We ran r2SCAN+rVV10 with dielectric-dependent hybrid r2SCAN band edges on F-43m InP(110) on F-43m InAs(110) and found that its valence band offset Ev(film) − Ev(substrate) is -0.48 eV.